DFT results

According to r2SCAN+rVV10, tetragonal AgInSe2(110) covered by FeSi-type PdGa(110) has a shortest nearest-neighbor distance across the interface of 2.44 angstrom and an interface dipole potential step ΔV of -0.47 eV.

At the r2SCAN+rVV10 level, orthorhombic Sb2S3(100) covered by MgCu2-type ZrW2(100) shows a shortest nearest-neighbor distance across the interface of 2.38 angstrom and an interface dipole potential step ΔV of -1.07 eV.